Simulation summary

[ωB97M-V//ωB97X-D3(BJ)] gas-phase dissociation CoCp(CO)(NCMe)⁺ → Co(CO)(NCMe)⁺ + Cp, NCMe: acetonitrile (remark: not checked against measurements; the double hybrid and the other functionals disagree): 0 K dissociation energy = 2.68 eV
[DLPNO-CCSD(T)/CBS//B3LYP-D4 plus ωB97M-V/SMD solvation] neutral Si–N hydrolysis of Si(OH)3-NHSiH3 (Si3N4 cluster model) in water, 1 further explicit water, in pure water, associative path (remark: this method missed its lab check; ωB97M-V's Si-N barriers are far below those from measured etch rates): ΔG‡(25 °C, largest rise from reactants or any earlier minimum) = 109.0 kJ/mol, log10 of the Eyring rate constant per bond (s⁻¹) in pure water at 25 °C = -6.3
[binary-encounter-Bethe (BEB) theory on G0W0 levels//ωB97X-D3(BJ)] gaseous SbMe2(SMe), name: (methanethiolato)dimethylantimony (remark: not checked against measurements): total electron impact ionisation cross-section at 10 eV = 0.626 Å², total electron impact ionisation cross-section at 12 eV = 1.94 Å², total electron impact ionisation cross-section at 15 eV = 4.37 Å², total electron impact ionisation cross-section at 20 eV = 8.99 Å², total electron impact ionisation cross-section at 30 eV = 14.9 Å², total electron impact ionisation cross-section at 50 eV = 18.9 Å²
[LAK on r²SCAN geometries] amorphous InGaZnO_x (In/Ga/Zn molar ratio 1/4/1), O atom (bonded to 2 Ga and 1 Zn; 2.73 Å from the defect) at interstitial H (charge -1; as a hydroxyl; nearest metals Ga at 2.3 Å, Zn at 2.6 Å, Ga at 2.6 Å, In at 2.8 Å and Zn at 2.9 Å) (remark: such values missed their lab check; a learned potential made the glass; metals trap two of the electrons, and in HSE06 such forms are almost never as stable as charge +1; includes a lasting rearrangement of the glass): electric quadrupole coupling constant C_Q of the O-17 nucleus = 5.30 MHz
[HSE06 on r²SCAN geometries] amorphous InGaZnO_x (In/Ga/Zn molar ratio 5/1/6), O atom (bonded to 1 In, 1 Ga and 1 Zn; 2.81 Å from the defect) at an O vacancy holding two H (charge 0; as two H on metals; the missing O was bonded to 4 Zn; nearest metals Zn at 1.9 Å, Zn at 1.9 Å, Zn at 1.9 Å, Zn at 2.2 Å and Ga at 3.5 Å) (remark: such values missed their lab check; a learned potential made the glass): electric quadrupole coupling constant C_Q of the O-17 nucleus = 5.24 MHz
[r²SCAN ΔSCF on r²SCAN+rVV10 geometries] bare (110) face of InP, N atom (bonded to 2 C, and to In of the surface) of intact adsorbed pyridine, coverage 0.68 per nm² (remark: its lab check passed, but had no case like this; less sure, as electrons probably drifted into a level that the hole pulls down): N 1s BE (vs. E_vac of the adsorbate-free surface, one-point calibration to experiment) = 404.68 eV
[r²SCAN] amorphous InGaZnO_x (In/Ga/Zn molar ratio 2/1/3), Zn atom (bonded to 4 O; 3.22 Å from the defect) at an O vacancy holding one H (charge -1; as H on metal; the missing O was bonded to 2 In and 2 Zn; nearest metals Zn at 1.5 Å, In at 1.7 Å, Zn at 2.1 Å, In at 2.5 Å and In at 3.5 Å) (remark: such values missed their lab check; a learned potential made the glass; it may ionize in a larger cell; metals trap two of the electrons, and in HSE06 such forms are almost never as stable as charge +1): C_Q(⁶⁷Zn) = 25.0 MHz, quadrupolar asymmetry parameter η_Q = 0.86
[optB88-vdW//rev-vdW-DF2] (CH3)3CN(ads) on Si-terminated t-MoSi2(112) (N precoverage = 7.3 nm⁻²), 1.24 nm² cell (remark: the same calculation in rev-vdW-DF2 missed its lab check on clean surfaces; the surface itself rearranges; an adsorbed state may be short-lived; the layer has a lower arrangement that the search missed; may include a further rebuilding of the surface): formation energy (gas-phase references: CH4, NH3, H2) = 1.72 eV
[rev-vdW-DF2] OH-terminated α-cristobalite SiO2(101) with 4.9 single Si-OH groups per nm², band of the bend of CH bonded to two C and Ru (mixed with the Si-O stretch of OH bonded to Ru and Si; the 5th highest in wavenumber of 5 such; 7 modes per cell) at the reacting site before the step O-Ru(C5H5)* + HCOOH → O-Ru(O2CH)* + CpH (earlier: RuCp2 binds at O-H and loses Cp as CpH), 1.6 nm² cell (remark: such values missed their lab check in r2SCAN+rVV10): intensity-weighted harmonic frequency ΣI_iω_i/ΣI_i = 825 cm⁻¹
[HSE06 ΔSCF on r²SCAN geometries] HfSiO4 in I41/amd, Ti on Hf's site next to a vacancy of O, charge 0, atom: Si with 3 O at 1.65 to 1.68 Å, 1.4 Å from the defect (remark: such values missed their lab check; the frozen core may make Si's shifts 10 to 20% too large): binding-energy shift of the Si 2p photoemission peak from its position in the defect-free material = -1.14 eV
[HSE06 (partly with r²SCAN force constants) + T-matrix and Boltzmann transport] zinc-blende BP in F-43m, hydrogen replacing phosphorus, charge -1, 1 unpaired electron, H relaxed off the site, no free-carrier scattering, 1e20 defects/cm³ (remark: the same calculation in r2SCAN missed its lab check on dopants that give free carriers; leaves out scattering by the defect's spin or reorientation; from a small supercell, whose images affect the defect strongly): mean inverse phonon lifetime at 1.5 THz from the defect mass difference alone = 0.030 ns⁻¹, mean inverse phonon lifetime at 2 THz from the defect mass difference alone = 0.093 ns⁻¹, mean inverse phonon lifetime at 3 THz from the defect mass difference alone = 0.45 ns⁻¹, mean inverse phonon lifetime at 4 THz from the defect mass difference alone = 1.4 ns⁻¹, mean inverse phonon lifetime at 6 THz from the defect mass difference alone = 6.6 ns⁻¹, mean inverse phonon lifetime at 8 THz from the defect mass difference alone = 26 ns⁻¹
[r²SCAN molecular dynamics] clean Mo(110) surface after addition of 1.2 F/nm², recoil ejection of F from the surface, kick along the outward normal to the F atom, which has 3 F-Mo bonds to the surface and is outermost, 0.84 nm² cell at 0 K, one trajectory after a recoil of 5.442 eV (remark: the fragment may still share charge with the slab where its flight was stopped): maximum force opposing ejection of the F atom = 2.42 eV/Å, vertical rise Δz of F at maximum force = 0.54 angstrom, polar angle of the outgoing velocity as the F comes free = 5 °, parallel kinetic energy E_∥ of F on clearing the surface = 0.01 eV, total kinetic energy of the slab atoms at the moment the F comes clear = 0.11 eV, largest slab-atom displacement at the moment the ejected F comes clear = 0.14 angstrom